Calculated properties

Q: What does PBE give for Ta$_5$Hf$_3$C$_5$ [Cm] (remark: doubtful: it includes the strain energy of another functional's geometry)?
A: The excess enthalpy over a mechanical mixture of R-3m Hf$_8$C$_5$ and R-3m Ta$_8$C$_5$ is -17.29 meV/atom.